Q: What does DFT-LDA give for the (101) surface of Mg₂Pt (space group I4/mcm, tetragonal) (14.7 Å film) (remark: doubtful: it includes the strain energy of another functional's geometry)?
A: The surface energy is 1.3 J/m².